Simulation summary

[r2SCAN+U] orthorhombic Cu3GeNbO11Ta2 (space group C222_1): average volume per atom = 11 Å³/atom
[HSE06 with spin-orbit coupling where it matters, at 300 K] CsK2P (space group P-3m1): density of states effective mass of holes calculated with the HSE06 hybrid functional = 9.20 m_0
[r2SCAN+U] triclinic CuF6Ni (space group P-1): average volume per atom = 11 Å³/atom
[DFT-r2SCAN] hexagonal N4V3W(20-21) slab (space group P-6m2): surface energy = 3.0 J/m2
[DFT-r2SCAN] CaCoRhO4 (space group Pnma): calculated density = 6.27 g cm⁻³, energy above the convex hull of competing phases = 35 meV per atom, E_coh = 5.12 eV/atom
[r2SCAN+rVV10] tetragonal SiTe2 (silicon ditelluride) (space group I-42d): average volume per atom = 33 Å³/atom
[r2SCAN+U] rhombohedral NiO3Ra (space group R-3m): average volume per atom = 13 Å³/atom
[r2SCAN+rVV10] tetragonal PbSe2Sr (space group I4_1/amd): K0 = 50 GPa
[Boltzmann equation in PET-MAD, on a structure that the potential relaxed and DFT didn't] tetragonal ordered In0.2Ga0.8As (space group I-4), temperature: 300: fractional contribution of the wave-like channel to κph at T = 300 K from the BTE using a machine-learning potential (MLP) = 0.84 %, Γ_4ph/Γ_total of heat-carrying modes (300 K, BTE, ML potential) = 9.8 %, phonon mean free path at 50% cumulative lattice thermal conductivity at 300 K (BTE, machine-learning potential) = 262.8 nm, lattice contribution to the a-axis thermal conductivity at 300 K (MLFF + BTE) = 19.35 W/m·K, κ_lat along the b axis at 300 K from the phonon Boltzmann equation with a machine-learned potential = 19.35 W/m·K, lattice thermal conductivity along the c axis at 300 K (BTE, MLIP) = 19.06 W/m·K
[DFT-r2SCAN] tetragonal ordered CdGe0.5Si0.5P2 (space group I-4): K0 = 78 GPa
[linear response in r2SCAN] orthorhombic Pd3S (space group Cmcm): r2SCAN electron-phonon coupling constant λ including any spin-orbit correction = 0.20
[DFT-r2SCAN] hexagonal CoTe (cobalt(II) telluride) (space group P6_3/mmc): formation enthalpy = 0.0 eV/atom [lab value: formation enthalpy -39 kJ/mol, or -0.2 eV/atom (298 K)]